Calculated properties

With r²SCAN+rVV10, we obtain for tetragonal PtCuS2 (P42/m) a formation energy of -0.33 eV/atom.